Relaxed structures from a DFT study of Ga on Si's site at the Si core of the 90° Shockley partial in SiC (F-43m)

They can include metastable forms and reference structures, such as a clean host or a free molecule. Learned potentials proposed many of the starting structures, and made any amorphous part.

The defect in the dipole's cell (C288GaSi287, net moment 1 μB), relaxed in r2SCAN:
576
Lattice="15.0888 -15.1411 0.0158 16.9147 15.1411 -0.0209 0 0 12.3218" pbc="T T T"
Si 17.461 -12.285 0.012
C 12.055 -10.417 0.011
Si 13.837 -9.78 0.01
C 8.443 -7.884 0.018
C 13.824 -7.885 0.007
Si 15.608 -7.256 0.006
C 15.645 -5.364 0.005
C 20.927 -5.378 0.006
Si 22.7 -4.785 0.022
Si 6.602 -4.699 0.014
Si 17.432 -4.735 0.003
C 22.753 -2.899 0.023
C 27.847 -2.917 0.007
C 6.528 -2.812 0.009
C 12.19 -2.824 0.001
C 17.538 -2.845 0
Si 2.88 -2.196 0.011
Si 14.03 -2.201 0.002
C 2.623 -0.308 0.031
C 14.283 -0.315 0.003
Si 0.815 0.321 0.004
Si 6.075 0.366 0.001
C 16.272 2.21 -0.003
C 27.269 2.156 0.006
Si 18.077 2.842 -0.006
Si 29.045 2.828 -0.006
Si 12.812 2.894 -0.002
C 18.151 4.733 0
C 23.548 4.681 0.029
C 12.859 4.759 0.004
Si 25.352 5.33 0.005
Si 14.625 5.374 0.001
Si 19.949 5.354 0.005
C 9.34 7.245 -0.003
C 14.634 7.252 0.005
C 19.966 7.252 0.003
Si 11.104 7.853 0.019
Si 16.399 7.886 0
Si 21.756 7.886 0.008
C 11.082 9.716 0.047
C 16.364 9.773 -0.004
C 21.731 9.787 -0.003
Si 12.828 10.355 0.005
Si 18.129 10.409 -0.007
C 18.034 12.298 -0.014
Si 14.472 12.907 -0.017
Si 10.968 0.494 0.061
Si 23.544 2.755 0.065
Si 24.524 -2.324 0.17
C 25.057 -0.5 0.606
C 26.591 -0.494 1.316
Ga 8.679 0.482 1.284
C 13.054 -12.937 1.547
C 14.739 -10.407 1.549
C 20.032 -10.366 1.531
Si 16.507 -9.772 1.548
C 11.131 -7.889 1.548
C 16.492 -7.885 1.546
C 21.775 -7.877 1.538
Si 12.93 -7.256 1.549
Si 18.262 -7.251 1.544
C 12.966 -5.354 1.548
C 18.292 -5.369 1.543
Si 20.067 -4.752 1.545
Si 9.365 -4.665 1.513
Si 14.771 -4.732 1.546
C 20.149 -2.868 1.539
C 14.877 -2.838 1.546
C 9.403 -2.739 1.455
Si 11.312 -2.163 1.524
Si 16.695 -2.206 1.538
C 22.171 -0.382 1.489
C 16.933 -0.319 1.524
Si 13.477 0.336 1.549
Si 18.759 0.311 1.497
Si 30.176 0.311 1.511
C 3.265 2.229 1.533
C 13.634 2.22 1.538
C 18.957 2.199 1.527
C 8.432 2.408 1.489
Si 15.418 2.85 1.539
Si 20.793 2.804 1.533
Si 4.988 2.904 1.518
Si 10.182 2.948 1.538
C 15.491 4.735 1.541
C 20.845 4.708 1.543
C 26.244 4.664 1.54
C 10.224 4.799 1.538
Si 6.697 5.408 1.51
Si 11.987 5.383 1.546
Si 17.272 5.367 1.54
C 17.289 7.258 1.541
Si 13.748 7.873 1.547
Si 19.071 7.89 1.541
C 13.715 9.75 1.548
C 19.042 9.787 1.536
Si 15.464 10.395 1.537
Si 20.823 10.43 1.536
C 15.373 12.28 1.524
Si 17.112 12.93 1.524
C 16.891 14.82 1.518
Si 14.816 -12.297 1.55
Si 11.132 -9.806 1.553
Si 23.546 -7.291 1.55
Si 7.545 -7.234 1.561
C 23.543 -5.443 1.559
C 7.549 -5.303 1.551
Si 25.292 -4.837 1.625
C 3.831 -2.812 1.557
Si 21.924 -2.272 1.553
Si 26.966 -2.33 1.555
Si 5.621 -2.148 1.57
C 5.36 -0.256 1.604
C 11.691 -0.292 1.571
Si 3.493 0.344 1.56
Si 26.27 2.726 1.552
Si 22.653 5.327 1.568
C 11.99 7.245 1.556
C 22.667 7.25 1.55
C 25.264 -2.994 1.715
C 24.384 2.106 1.657
Si 23.92 0.232 1.869
C 9.131 -0.332 3.033
C 29.28 -0.337 3.011
Si 21.34 0.268 3.018
Si 27.403 0.263 2.963
Si 7.575 2.972 3.029
C 15.717 -12.928 3.089
Si 17.467 -12.287 3.092
C 12.051 -10.424 3.089
C 17.396 -10.403 3.087
Si 13.835 -9.784 3.088
Si 19.151 -9.76 3.082
C 8.442 -7.888 3.098
C 13.824 -7.889 3.086
C 19.132 -7.887 3.083
Si 15.608 -7.258 3.085
Si 20.895 -7.271 3.081
Si 10.237 -7.235 3.086
C 15.646 -5.367 3.083
C 20.903 -5.414 3.085
C 10.256 -5.308 3.075
Si 22.669 -4.844 3.092
Si 12.078 -4.706 3.086
Si 17.431 -4.736 3.082
Si 6.653 -4.641 3.098
C 22.676 -3.018 3.089
C 27.85 -2.903 3.102
C 12.158 -2.804 3.091
C 17.534 -2.848 3.078
C 6.65 -2.676 3.099
Si 2.871 -2.199 3.089
Si 14.017 -2.194 3.086
Si 19.325 -2.223 3.076
Si 8.61 -2.122 3.05
C 2.632 -0.307 3.083
C 14.276 -0.309 3.099
C 19.545 -0.335 3.054
Si 0.828 0.322 3.069
Si 10.851 0.345 3.118
Si 16.095 0.324 3.078
C 11.009 2.235 3.067
C 16.279 2.211 3.075
C 21.657 2.156 3.096
C 27.244 2.162 3.065
C 5.823 2.356 3.074
Si 18.083 2.84 3.071
Si 29.034 2.817 3.061
Si 12.781 2.855 3.08
C 12.844 4.735 3.084
C 18.156 4.734 3.077
C 23.545 4.68 3.129
C 7.573 4.823 3.056
Si 25.352 5.325 3.088
Si 9.34 5.404 3.075
Si 14.616 5.363 3.083
Si 19.955 5.357 3.082
C 14.629 7.244 3.085
C 9.339 7.257 3.083
C 19.976 7.263 3.08
Si 11.107 7.849 3.102
Si 16.396 7.882 3.081
Si 21.771 7.903 3.086
C 11.092 9.701 3.129
C 16.361 9.77 3.077
C 21.763 9.826 3.077
Si 12.828 10.358 3.094
Si 18.126 10.406 3.074
C 18.029 12.295 3.065
Si 14.467 12.916 3.056
Si 6.026 0.507 3.216
Si 23.532 2.756 3.186
Si 24.357 -2.348 3.267
C 23.845 -0.514 3.731
Si 8.113 0.508 4.294
C 22.304 -0.502 4.404
C 26.735 -0.381 4.548
C 13.039 -12.94 4.622
Si 14.81 -12.302 4.627
C 14.735 -10.411 4.629
C 20.028 -10.361 4.633
Si 11.15 -9.784 4.63
Si 16.504 -9.775 4.627
C 11.141 -7.877 4.625
C 16.488 -7.888 4.626
C 21.775 -7.871 4.625
Si 12.935 -7.251 4.625
Si 18.258 -7.255 4.622
Si 23.546 -7.281 4.638
Si 7.543 -7.236 4.639
C 12.972 -5.353 4.621
C 18.287 -5.375 4.623
C 23.544 -5.426 4.645
C 7.55 -5.308 4.637
Si 20.06 -4.765 4.623
Si 9.367 -4.677 4.634
Si 14.774 -4.731 4.622
C 20.135 -2.891 4.62
C 3.809 -2.833 4.625
C 9.407 -2.762 4.641
C 14.883 -2.841 4.619
Si 21.907 -2.328 4.611
Si 26.961 -2.273 4.632
Si 16.696 -2.205 4.618
Si 5.578 -2.148 4.63
C 16.933 -0.319 4.614
Si 3.423 0.335 4.645
Si 18.739 0.315 4.599
Si 30.155 0.308 4.57
C 3.253 2.229 4.623
C 13.636 2.221 4.62
C 18.946 2.205 4.615
C 8.434 2.326 4.562
Si 15.421 2.847 4.617
Si 20.774 2.819 4.62
Si 26.34 2.805 4.638
Si 4.977 2.911 4.623
Si 10.19 2.905 4.604
C 15.492 4.734 4.621
C 20.838 4.719 4.627
C 26.28 4.709 4.623
C 10.214 4.771 4.61
Si 22.646 5.339 4.649
Si 6.694 5.411 4.6
Si 11.982 5.372 4.626
Si 17.273 5.365 4.619
C 11.987 7.237 4.638
C 17.289 7.255 4.62
C 22.664 7.256 4.631
Si 13.747 7.867 4.627
Si 19.07 7.886 4.62
C 13.717 9.742 4.628
C 19.037 9.779 4.614
Si 15.463 10.396 4.616
Si 20.816 10.42 4.615
C 15.371 12.285 4.602
Si 17.112 12.931 4.602
C 16.892 14.823 4.582
Si 25.301 -4.826 4.684
C 25.279 -2.974 4.74
Si 11.295 -2.157 4.654
C 5.169 -0.283 4.679
C 11.601 -0.272 4.699
Si 13.439 0.338 4.65
C 24.557 2.14 4.741
Si 24.989 0.258 4.954
C 7.811 -0.288 5.989
Si 21.512 0.26 6.047
Si 8.319 -2.145 6.103
C 19.632 -0.337 6.1
C 29.363 -0.34 6.126
Si 27.569 0.262 6.081
C 21.689 2.157 6.137
C 5.871 2.257 6.148
Si 7.584 2.938 6.109
C 7.575 4.795 6.132
Si 9.341 5.389 6.149
C 18.032 12.297 6.146
Si 14.472 12.907 6.143
C 15.708 -12.928 6.171
Si 17.457 -12.285 6.172
C 12.055 -10.418 6.172
C 17.393 -10.397 6.169
Si 13.837 -9.781 6.17
Si 19.145 -9.741 6.164
C 8.443 -7.885 6.179
C 13.824 -7.885 6.167
C 19.135 -7.867 6.164
Si 15.608 -7.255 6.166
Si 10.243 -7.247 6.168
Si 20.904 -7.249 6.164
C 15.645 -5.364 6.165
C 20.926 -5.377 6.168
C 10.276 -5.339 6.157
Si 22.7 -4.785 6.183
Si 6.601 -4.698 6.174
Si 12.092 -4.72 6.163
Si 17.432 -4.734 6.163
C 22.753 -2.899 6.184
C 27.847 -2.917 6.168
C 6.524 -2.808 6.171
C 12.199 -2.828 6.161
C 17.538 -2.844 6.159
Si 2.876 -2.196 6.173
Si 14.035 -2.199 6.162
Si 19.336 -2.22 6.151
C 2.616 -0.309 6.191
C 14.303 -0.316 6.162
Si 0.812 0.32 6.164
Si 16.096 0.323 6.15
Si 6.043 0.361 6.185
C 16.278 2.211 6.157
C 27.269 2.156 6.166
C 11.072 2.348 6.155
Si 18.079 2.843 6.154
Si 23.544 2.755 6.226
Si 29.045 2.827 6.155
Si 12.824 2.9 6.16
C 18.153 4.733 6.161
C 23.549 4.681 6.19
C 12.867 4.765 6.166
Si 25.352 5.329 6.167
Si 14.629 5.378 6.163
Si 19.949 5.354 6.166
C 9.339 7.244 6.159
C 14.636 7.255 6.167
C 19.966 7.252 6.164
Si 11.103 7.853 6.18
Si 16.4 7.888 6.161
Si 21.756 7.886 6.169
C 11.082 9.715 6.208
C 16.364 9.774 6.157
C 21.731 9.787 6.159
Si 12.828 10.355 6.166
Si 18.128 10.408 6.154
Si 24.524 -2.324 6.331
Si 10.919 0.501 6.292
C 25.057 -0.5 6.767
Si 8.816 0.506 7.326
C 26.592 -0.494 7.477
C 9.414 -2.738 7.614
C 22.171 -0.381 7.649
C 8.448 2.32 7.631
C 13.053 -12.937 7.708
Si 14.815 -12.297 7.712
C 14.738 -10.407 7.71
C 20.028 -10.364 7.692
Si 11.133 -9.808 7.714
Si 16.506 -9.772 7.709
C 11.132 -7.893 7.71
C 16.491 -7.884 7.706
C 21.774 -7.878 7.699
Si 12.931 -7.258 7.709
Si 23.545 -7.292 7.711
Si 7.546 -7.233 7.721
Si 18.26 -7.249 7.705
C 12.969 -5.357 7.708
C 18.291 -5.367 7.704
C 23.542 -5.444 7.72
C 7.552 -5.3 7.71
Si 20.066 -4.75 7.706
Si 9.37 -4.667 7.672
Si 14.773 -4.732 7.706
C 20.148 -2.866 7.7
C 3.825 -2.815 7.718
C 14.882 -2.839 7.706
Si 21.924 -2.271 7.714
Si 26.966 -2.33 7.716
Si 11.34 -2.155 7.684
Si 16.698 -2.204 7.698
Si 5.609 -2.145 7.731
C 11.763 -0.301 7.74
C 16.941 -0.318 7.684
Si 3.476 0.343 7.724
Si 13.506 0.328 7.713
Si 18.763 0.312 7.658
Si 30.175 0.31 7.672
C 3.257 2.229 7.694
C 13.648 2.219 7.7
C 18.96 2.2 7.688
Si 26.27 2.725 7.713
Si 20.794 2.805 7.694
Si 4.978 2.907 7.678
Si 10.198 2.949 7.684
Si 15.425 2.85 7.7
C 15.495 4.737 7.702
C 20.846 4.709 7.704
C 26.244 4.664 7.701
C 10.218 4.797 7.699
Si 22.654 5.328 7.729
Si 6.693 5.406 7.67
Si 11.988 5.382 7.704
Si 17.274 5.368 7.701
C 11.988 7.244 7.717
C 17.29 7.259 7.702
C 22.668 7.251 7.711
Si 13.747 7.873 7.708
Si 19.071 7.89 7.702
C 13.714 9.749 7.709
C 19.041 9.786 7.697
Si 15.463 10.395 7.698
Si 20.821 10.43 7.697
C 15.372 12.28 7.685
Si 17.111 12.929 7.685
C 16.889 14.82 7.68
Si 25.292 -4.838 7.786
C 5.323 -0.259 7.773
C 24.383 2.106 7.818
C 25.264 -2.995 7.876
Si 23.92 0.232 8.03
C 9.107 -0.278 9.044
Si 27.403 0.263 9.125
C 17.394 -10.402 9.248
Si 13.835 -9.785 9.25
Si 19.148 -9.759 9.243
C 13.824 -7.889 9.248
C 19.13 -7.886 9.244
Si 15.608 -7.257 9.247
Si 20.893 -7.269 9.241
Si 10.238 -7.236 9.246
C 15.646 -5.367 9.245
C 20.902 -5.412 9.245
C 10.26 -5.31 9.233
Si 12.083 -4.71 9.246
Si 17.431 -4.735 9.244
C 22.676 -3.018 9.25
C 17.535 -2.847 9.241
Si 14.028 -2.195 9.247
Si 19.325 -2.222 9.238
Si 8.607 -2.106 9.185
C 19.546 -0.334 9.217
C 29.28 -0.337 9.172
Si 0.824 0.322 9.233
Si 10.873 0.347 9.233
Si 16.11 0.323 9.242
Si 21.34 0.269 9.18
C 11.015 2.237 9.219
C 16.284 2.211 9.238
C 27.244 2.162 9.226
C 5.817 2.356 9.227
Si 18.086 2.841 9.234
Si 29.034 2.817 9.222
Si 12.788 2.856 9.233
Si 7.573 2.952 9.177
C 12.845 4.735 9.243
C 18.158 4.735 9.239
C 7.576 4.807 9.203
Si 25.353 5.326 9.248
Si 9.339 5.402 9.234
Si 14.617 5.363 9.242
Si 19.956 5.358 9.243
C 14.628 7.244 9.246
C 9.337 7.254 9.243
C 19.977 7.264 9.241
Si 16.396 7.882 9.242
Si 21.772 7.905 9.247
C 16.36 9.769 9.238
C 21.764 9.828 9.238
Si 18.125 10.406 9.235
C 18.027 12.295 9.226
Si 14.467 12.915 9.217
C 15.715 -12.927 9.251
Si 17.465 -12.286 9.254
C 12.051 -10.425 9.251
C 8.443 -7.887 9.258
Si 22.669 -4.844 9.253
Si 6.655 -4.638 9.256
C 27.849 -2.904 9.263
C 12.17 -2.811 9.251
C 6.651 -2.669 9.254
Si 2.869 -2.199 9.251
C 2.625 -0.307 9.25
C 14.307 -0.311 9.263
C 21.657 2.157 9.257
Si 23.533 2.756 9.347
C 23.546 4.68 9.29
Si 11.106 7.847 9.263
C 11.091 9.7 9.29
Si 12.827 10.358 9.255
Si 24.357 -2.348 9.428
Si 6.015 0.505 9.361
C 23.845 -0.513 9.892
Si 8.114 0.515 10.381
C 22.305 -0.501 10.565
C 26.735 -0.381 10.709
Si 30.155 0.308 10.732
C 8.43 2.325 10.709
Si 10.18 2.904 10.749
C 16.891 14.823 10.746
C 13.039 -12.94 10.784
Si 14.81 -12.302 10.79
C 14.735 -10.411 10.791
C 20.029 -10.361 10.791
Si 11.15 -9.784 10.792
Si 16.504 -9.775 10.789
C 11.141 -7.876 10.786
C 16.488 -7.888 10.788
C 21.775 -7.873 10.78
Si 12.936 -7.251 10.787
Si 18.259 -7.255 10.784
Si 23.546 -7.281 10.799
Si 7.544 -7.234 10.799
C 12.972 -5.354 10.784
C 18.287 -5.375 10.785
C 23.544 -5.426 10.805
C 7.551 -5.304 10.795
Si 20.06 -4.765 10.784
Si 25.301 -4.826 10.845
Si 9.369 -4.671 10.784
Si 14.775 -4.732 10.785
C 20.135 -2.891 10.781
C 3.813 -2.831 10.785
C 14.884 -2.841 10.785
C 9.414 -2.747 10.776
Si 21.907 -2.328 10.772
Si 26.961 -2.273 10.793
Si 11.3 -2.169 10.803
Si 16.698 -2.205 10.782
Si 5.585 -2.145 10.792
C 5.176 -0.28 10.836
C 11.603 -0.282 10.822
C 16.936 -0.319 10.782
Si 3.426 0.337 10.806
Si 13.455 0.339 10.793
Si 18.741 0.315 10.764
C 3.255 2.23 10.783
C 13.631 2.22 10.78
C 18.946 2.205 10.778
Si 15.421 2.848 10.777
Si 20.774 2.819 10.782
Si 26.34 2.805 10.799
Si 4.98 2.912 10.781
C 15.491 4.734 10.781
C 20.838 4.719 10.788
C 26.28 4.709 10.784
C 10.213 4.768 10.769
Si 22.647 5.34 10.811
Si 6.696 5.409 10.753
Si 11.98 5.37 10.785
Si 17.273 5.365 10.78
C 11.986 7.235 10.799
C 17.289 7.255 10.781
C 22.664 7.257 10.792
Si 13.746 7.866 10.787
Si 19.07 7.886 10.781
C 13.717 9.741 10.789
C 19.038 9.78 10.775
Si 15.463 10.395 10.777
Si 20.817 10.422 10.776
C 15.371 12.285 10.764
Si 17.112 12.931 10.764
C 25.279 -2.974 10.901
C 24.557 2.141 10.903
Si 24.989 0.258 11.115
C 7.851 -0.33 12.03
Si 8.326 -2.146 12.243
Si 21.513 0.259 12.209
Si 27.569 0.262 12.243
C 15.711 -12.928 12.332
C 17.396 -10.398 12.33
Si 19.149 -9.742 12.325
C 19.137 -7.868 12.325
Si 20.906 -7.252 12.323
Si 10.241 -7.243 12.328
C 10.272 -5.332 12.315
Si 12.089 -4.719 12.324
Si 19.337 -2.221 12.314
C 19.633 -0.338 12.263
C 29.362 -0.341 12.288
Si 16.089 0.322 12.314
C 21.689 2.157 12.299
C 5.878 2.258 12.304
C 11.042 2.33 12.312
Si 7.589 2.949 12.272
C 7.574 4.806 12.283
Si 9.342 5.39 12.31
